{"formula": "gas-phase DEA reaction NF2Cl + e⁻ → NF2 + Cl⁻", "xc": "CCSD(T)//ωB97X-D3(BJ)", "remark": "not checked against measurements", "thermochemical threshold energy at 0 K [eV]": -2.05}
{"formula": "isolated neutral Br–Rb atom pair", "case": "b = 0 trajectory on the lowest electronic state found, as a function of relative translational energy", "xc": "scalar-relativistic MP2", "remark": "not checked against measurements", "distance of closest approach (at 1 eV) [Å]": 2.076, "distance of closest approach (at 3 eV) [Å]": 1.983, "distance of closest approach (at 10 eV) [Å]": 1.778, "distance of closest approach (at 30 eV) [Å]": 1.488, "distance of closest approach (at 100 eV) [Å]": 1.149, "distance of closest approach (at 300 eV) [Å]": 0.868}
{"formula": "a-Al2O3/a-SiO2 interface with a nearby oxygen vacancy", "case": "0.6 Å into the amorphous Al2O3 from interface 1, total charge 0, reaction: the O vacancy + H2 → 2 H on its cations", "xc": "HSE06 + transition-state theory with a kT/h prefactor", "remark": "one path at one site in one model; not checked against measurements", "log10 of the zero-point-corrected forward rate per second (at 125 °C)": 4.3, "log10 of the zero-point-corrected forward rate per second (at 400 °C)": 8.1, "log10 of the zero-point-corrected reverse rate per second (at 125 °C)": -9.2, "log10 of the zero-point-corrected reverse rate per second (at 400 °C)": 0.0}
{"formula": "an antiparallel bilayer of PtSe2 sliding from AbC AcB to AbC BaC stacking", "case": "under a vertical pressure of 8 GPa, sites lettered from the bottom, anions in capitals", "xc": "optB86b-vdW", "remark": "not checked against measurements", "lattice constant (fixed at the lone layer's) [Å]": 3.710, "change in the electrostatic potential step (vacuum above minus below) [mV]": -279.5, "switchable 2D polarization (half the magnitude of the change in the vertical dipole per area) [pC/m]": 1.237, "2D elastic constant C11 of one layer [N/m]": 72.1, "2D elastic constant C12 of one layer [N/m]": 20.2}
{"formula": "hydroxyl-terminated α-Al2O3(0001) (bridging OH, 15.3 nm⁻²)", "case": "ordered monolayer of the silanetriol C4H12O3Si (O-H* + R-Si(OH)3 → O-Si(OH)2R* + H2O, R = butyl)", "xc": "BEEF-vdW on rev-vdW-DF2 geometries", "remark": "not checked against measurements; the silanes aren't cross-linked; a small difference, which magnifies errors", "reaction energy per added molecule (on going from 3.41 to 5.11 per nm², negative if favourable) [eV]": 1.5}
{"formula": "dipolar dissociation (DD) channel e⁻ + BiH2 → H⁻ + [BiH]⁺ + e⁻ (gas phase)", "xc": "CCSD(T)//ωB97X-D3(BJ)", "remark": "not checked against measurements", "thermochemical threshold energy at 0 K [eV]": 9.40}
{"formula": "N on O's site near the interface of amorphous SiO2 on amorphous InGaZnO4 (model 2)", "case": "6.4 Å into the amorphous InGaZnO4 from interface 1", "xc": "HISS", "remark": "one site in one model; a metastable level in HSE06; a nearby site is lower; a lower state of another sort isn't counted; includes a wider rearrangement of the stack; the same calculation in HSE06 missed its lab check", "transition level above valence band of amorphous InGaZnO4 (+2/+1) [eV]": 2.15, "transition level above valence band of amorphous InGaZnO4 (+1/0) [eV]": 2.14}
{"formula": "Br_Si in IrSi(011) (Si termination, depth 1.5 Å)", "case": "c > a > b cell setting", "xc": "r2SCAN+rVV10 on rescaled rev-vdW-DF2 geometries", "remark": "the same calculation in rev-vdW-DF2 missed its lab check on pure metals; metastable, as the impurity lies over 1 eV lower away from the site", "substitution energy (Br taken from gaseous HBr minus ½ H2, Si returned to solid Si) [eV]": 4.22}
{"formula": "the Y vacancy on Al/Y-terminated C15 Al2Y(111)", "case": "ideal cut, lowest-energy termination", "xc": "RPBE", "remark": "not checked against measurements; uses lower magnetic states in which it wasn't relaxed; this ideal face wouldn't be stable in equilibrium", "effective formation energy (against the bulk, stoichiometric crystal at 300 °C) [eV]": 0.18}
{"formula": "product complex of the gas-phase protolysis CoCp(CO)2 + HCl → CoCl(CO)2 + CpH", "case": "S = 0", "xc": "ωB97M-V//ωB97X-D3(BJ)", "remark": "not checked against measurements", "enthalpy at 298 K relative to the separated reactants [kJ/mol]": 16.0}
{"formula": "adatom-bearing Rh(111)", "case": "reaction Rh* + 2 HCl(g) + PMe3(g) → RhCl2(PMe3)(g) + H2(g) at the added Rh atom (originally bonded to 3 Rh), 1.55 nm² surface cell", "xc": "rev-vdW-DF2//r2SCAN+rVV10", "remark": "not checked against measurements; its electronic state is in doubt; r2SCAN+rVV10's magnetism here may be an artefact", "overall reaction energy per atom removed [eV]": -1.38}
{"formula": "reaction Ru(acac)2(CO)2* → Ru(CH3C(O)CC(CH3)O)(acac)(CO)2* + H* on Al-terminated RuAl(100) precovered with 1.9 acac per nm²", "case": "1.61 nm² cell, acac: acetylacetonate", "xc": "rev-vdW-DF2", "remark": "the barrier may be too high, as the path starts above the reactants' lowest state", "C-H distance in the transition state (breaking bond) [Å]": 1.54, "magnitude of the transition state's imaginary frequency (rigid slab) [cm-1]": 1183, "net Bader charge on the adsorbate in the transition state [e]": -3.81, "zero-point correction to the forward barrier [eV]": -0.18}
{"formula": "near-interface hydrogen interstitial in HfO2/SiO2/strained Si0.75Ge0.25(001) (lattice-matched in plane to Si)", "case": "1.6 Å into the amorphous SiO2 from interface 1, the upper (001) face of Si0.75Ge0.25 against SiO2, bonded to 1 O at charge +1, bonded to 1 Si at charge -1", "xc": "HSE06", "remark": "one site in one model; shallow levels aren't counted", "stable charge across the gap of Si0.75Ge0.25 [e]": -1}
{"formula": "amorphous indium-gallium oxide (1:2 In:Ga)", "case": "O atom (bonded to 1 In and 2 Ga; 3.26 Å from the defect) at an O vacancy holding one H (charge +1; as H on metal; the missing O was bonded to 4 In; nearest metals In at 2.1 Å, In at 2.2 Å, In at 2.3 Å, Ga at 3.3 Å and In at 3.6 Å)", "xc": "HSE06 on r2SCAN geometries", "remark": "such values missed their lab check; a learned potential made the glass", "quadrupole coupling C_Q of ¹⁷O [MHz]": 5.33}
{"formula": "MoO(HO2)(O2)2(H2O)⁻ (aq)", "case": "roughly pentagonal bipyramidal, singlet, ligand bound by 5 O, protonated at O; ligand, in any protonation state: peroxide", "xc": "B3LYP-D4/C-PCM with no outer waters", "shortest bond length from Mo to the ligand's O [Å]": 1.946, "longest bond length from Mo to the ligand's O [Å]": 1.999, "bond length from Mo to oxo [Å]": 1.687, "bond length from Mo to water [Å]": 2.554}
{"formula": "amorphous indium-zinc oxide (1:1 In:Zn)", "case": "Zn atom (neighbours O at 1.86, 2.00, 2.02 and 2.05 Å; nearest metal Zn at 3.01 Å), quenched structure 1, no defects", "xc": "HSE06 ΔSCF on r2SCAN geometries", "remark": "not checked against measurements; a learned potential made the glass", "core-level Zn 2p binding-energy shift (relative to its element's mean in the defect-free film) [eV]": -0.32}